First-principles data

DFT-r2SCAN gives the (100) face of Sc4Bi2O in I4/mmm (4.3 Å film) a work function of 3.63 eV.

DFT-PBEsol predicts that Cl incorporated on the Te sublattice (next to 3 Bi) in a sheet of ScGeBiTe4 (1 in 16) (remark: doubtful) has a work function of 4.92 eV.

r2SCAN+SOC predicts that the (110) surface of MgZr3Ti2 in P4/mmm (8.5 Å film) has a work function of 3.75 eV.

DFT-r2SCAN predicts that the (001) face of TiMnSb in P4/nmm (6.0 Å film) has a work function of 3.59 eV.

DFT-HSE06 predicts that the (110) surface of PtPdZn4 in C2/m (13.4 Å film) has a work function of 4.14 eV.

DFT-PBEsol gives the (110) surface of SrMgLaIn in F-43m (14.0 Å film) a work function of 3.21 eV.

DFT-HSE06 gives the (11-20) face of Co2NiAl3 in P3m1 (8.1 Å film) (remark: doubtful) a work function of 4.21 eV.

DFT-HSE06 predicts that the (010) face of Mg2B in C2/m (9.4 Å film) has a work function of 3.76 eV.

DFT-HSE06 predicts that the (100) surface of Ba8Au2P in C2/m (13.2 Å film) has a work function of 2.42 eV.

DFT-PBEsol predicts that the (11-20) face of HfAuAl in P-6m2 (8.8 Å film) has a work function of 4.63 eV.

HISS predicts that the (100) surface of SrCuO2 in Cmcm (8.9 Å film) has a work function of 2.74 eV.

vdW-DF-cx predicts that the (100) face of Ca3Ag2 in P4/mbm (8.0 Å film) has a work function of 2.98 eV.